First-principles data

methyl-functionalized amorphous SiO$_{2}$ (model of SiOCH) with 2.8 Si-CH$_{3}$/nm² and 1.4 OH/nm², bis(cyclopentadienyl)cobalt adsorbed, 1.45 nm² cell | transition-state theory on HSE06-D3(BJ)//r²SCAN+rVV10 (remark: not checked against measurements; one patch of a glass that a learned potential made; the slab may have a lower form) | Arrhenius activation energy for molecular desorption (250 °C): 0.61 eV | log10 of the molecular desorption rate constant in s⁻¹ at 150 °C: 9.7 | log10 of the molecular desorption rate constant in s⁻¹ at 250 °C: 11.2 | log10 of the molecular desorption rate constant in s⁻¹ at 350 °C: 12.1 | log10 of the molecular desorption rate constant in s⁻¹ at 450 °C: 12.8
bare ruthenium(0001), bis(ethylcyclopentadienyl)ruthenium adsorbed on a full inhibitor layer of hexafluoroacetylacetone (enol) (bound by Hhfac → C5HO2F6* + ½ H2; 2.5 per nm²), 1.57 nm² cell | transition-state theory on optB88-vdW//r²SCAN+rVV10 (remark: not checked against measurements; with estimated vibrations) | Arrhenius activation energy for molecular desorption (250 °C): 0.81 eV | log10 of the molecular desorption rate constant in s⁻¹ at 150 °C: 8.6 | log10 of the molecular desorption rate constant in s⁻¹ at 250 °C: 10.5 | log10 of the molecular desorption rate constant in s⁻¹ at 350 °C: 11.7
bare tungsten(110), bis(tert-butylimido)bis(dimethylamido)molybdenum adsorbed on a full inhibitor layer of pyridine (bound by pyridine → C5H4N* + ½ H2; 4.7 per nm²), less one molecule per cell,, 1.48 nm² cell | transition-state theory on optB88-vdW//r²SCAN+rVV10 (remark: not checked against measurements; with estimated vibrations) | Arrhenius activation energy for molecular desorption (250 °C): 1.13 eV | log10 of the molecular desorption rate constant in s⁻¹ at 150 °C: 6.2 | log10 of the molecular desorption rate constant in s⁻¹ at 250 °C: 8.8 | log10 of the molecular desorption rate constant in s⁻¹ at 350 °C: 10.6
amorphous Si$_{3}$N$_{4}$ surface with 4.3 NH$_{2}$ nm⁻² and 4.3 NH nm⁻², tricarbonyl(trimethylenemethane)ruthenium adsorbed on a full inhibitor layer of acetylacetone (enol) (bound by Hacac + NH2* → C5H7O2* + NH3; 3.4 per nm²), less one molecule per cell,, 1.16 nm² cell | transition-state theory on HSE06-D3(BJ)//r²SCAN+rVV10 (remark: not checked against measurements; one patch of a glass that a learned potential made; the slab has a lower form; with estimated vibrations) | Arrhenius activation energy for molecular desorption (250 °C): 0.47 eV | log10 of the molecular desorption rate constant in s⁻¹ at 150 °C: 11.9 | log10 of the molecular desorption rate constant in s⁻¹ at 250 °C: 13.0
bare molybdenum(110), tricarbonyl(cycloheptatriene)molybdenum adsorbed on a full inhibitor layer of trimethoxy(propyl)silane (bound by Si(nPr)(OMe)3 → SiC5H13O2* + CH2O* + ½ H2; 2.0 per nm²), less one molecule per cell,, 1.54 nm² cell | transition-state theory on rev-vdW-DF2//r²SCAN+rVV10 (remark: not checked against measurements; a structure isn't fully relaxed; with estimated vibrations) | Arrhenius activation energy for molecular desorption (250 °C): 2.16 eV | log10 of the molecular desorption rate constant in s⁻¹ at 150 °C: -4.4 | log10 of the molecular desorption rate constant in s⁻¹ at 250 °C: 0.6 | log10 of the molecular desorption rate constant in s⁻¹ at 350 °C: 3.9
amorphous Al2O3 with 7.2 OH per nm², bis(ethylbenzene)molybdenum adsorbed on a full inhibitor layer of butylphosphonic acid (bound by BuPO3H2 + OH* → PC4H10O3* + H2O; 5.4 per nm²), 1.11 nm² cell | transition-state theory on HSE06-D3(BJ)//r²SCAN+rVV10 (remark: not checked against measurements; crowded by its periodic images; one patch of a glass that a learned potential made; the reference layer relaxed to a lower form; the slab has a lower form; with estimated vibrations) | Arrhenius activation energy for molecular desorption (250 °C): 0.69 eV | log10 of the molecular desorption rate constant in s⁻¹ at 150 °C: 10.2 | log10 of the molecular desorption rate constant in s⁻¹ at 250 °C: 11.8 | log10 of the molecular desorption rate constant in s⁻¹ at 350 °C: 12.9
bare TiN(100), bis(ethylbenzene)molybdenum adsorbed on a full inhibitor layer of 3-hexyne (bound by hexyne → C6H9* + ½ H2; 2.8 per nm²), less one molecule per cell,, 1.78 nm² cell | transition-state theory on rev-vdW-DF2//r²SCAN+rVV10 (remark: not checked against measurements; a structure isn't fully relaxed; with estimated vibrations) | Arrhenius activation energy for molecular desorption (250 °C): 0.74 eV | log10 of the molecular desorption rate constant in s⁻¹ at 150 °C: 9.7 | log10 of the molecular desorption rate constant in s⁻¹ at 250 °C: 11.4 | log10 of the molecular desorption rate constant in s⁻¹ at 350 °C: 12.5
amorphous HfO$_{2}$ surface bearing 6.7 OH groups per nm², bis(ethylcyclopentadienyl)ruthenium adsorbed on a full inhibitor layer of (dimethylamino)trimethylsilane (bound by SiMe3(NMe2) + H* → SiC3H9* + C2H7N; 2.5 per nm²), 1.19 nm² cell | transition-state theory on ωB97M-V//r²SCAN+rVV10 (remark: not checked against measurements; one patch of a glass that a learned potential made; with estimated vibrations) | Arrhenius activation energy for molecular desorption (250 °C): 0.93 eV | log10 of the molecular desorption rate constant in s⁻¹ at 150 °C: 7.2 | log10 of the molecular desorption rate constant in s⁻¹ at 250 °C: 9.3 | log10 of the molecular desorption rate constant in s⁻¹ at 350 °C: 10.7